At the r2SCAN+rVV10 level, a freestanding ZrO2 membrane with (001) faces and 6 cation layers, derived from the monoclinic P21/c polymorph (with 2 NH3 taken up on each face per 27 Å² cell) (remark: not checked against measurements; sensitive to the arrangement of H; the k-mesh can miss a band edge) shows a mean electron affinity χ of the two faces, referenced to the bulk conduction band minimum of 0.52 eV.